* bare Cu(111), ordered monolayer of the carboxylic acid C13H26O2 (R-COOH → RCOO* + ½ H2, R = dodecyl), 4.55 molecules per nm², 1 per cell: rev-vdW-DF2 (remark: this kind of calculation missed its lab check) monolayer thickness (from the uncoated surface's top atom to the molecules', not counting H) 15.1 Å
* anatase-type TiO₂ with a clean exposed (101) plane, ordered monolayer of the thiol C2H6S (R-SH → RS* + H*, R = ethyl, H* on a surface anion), grafting density 3.45 molecules/nm², 2 per simulation cell: rev-vdW-DF2 (remark: this kind of calculation missed its lab check; protons moved, so the layer isn't quite the equation's product) monolayer thickness (from the uncoated surface's top atom to the molecules', not counting H) 3.2 Å
* bare (0001)-oriented α-Al₂O₃ substrate, ordered monolayer of the phosphonic acid C2H7O3P (R-PO(OH)2 → RPO3H* + H*, R = ethyl, H* on a surface anion), grafting density 3.41 molecules/nm², 2 per simulation cell: rev-vdW-DF2 (remark: this kind of calculation missed its lab check; protons moved, so the layer isn't quite the equation's product; includes a rearrangement of the surface) monolayer thickness (from the uncoated surface's top atom to the molecules', not counting H) 5.3 Å
* bare Mo(110), ordered monolayer of the amine C8H19N (R-NH2 → RNH2*, R = octyl), 4.09 molecules per nm², 2 per cell: rev-vdW-DF2 (remark: this kind of calculation missed its lab check) monolayer thickness (from the uncoated surface's top atom to the molecules', not counting H) 9.3 Å
* bare monoclinic HfO2(-111), ordered monolayer of the phosphonic acid C12H11O3P (R-PO(OH)2 → RPO3H* + H*, R = biphenyl-4-yl, H* on a surface anion), 2.29 molecules per nm², 1 per cell: rev-vdW-DF2 (remark: this kind of calculation missed its lab check) monolayer thickness (from the uncoated surface's top atom to the molecules', not counting H) 6.9 Å
* SiO₂(0001) (α-quartz, 9.7 geminal SiOH/nm²), ordered monolayer of the silanetriol C10H7F17O3Si (O-H* + R-Si(OH)3 → O-Si(OH)2R* + H2O, R = 1H,1H,2H,2H-perfluorodecyl), grafting density 2.44 molecules/nm², 1 per simulation cell: rev-vdW-DF2 (remark: this kind of calculation missed its lab check; the silanes aren't cross-linked) monolayer thickness (from the uncoated surface's top atom to the molecules', not counting H) 10.5 Å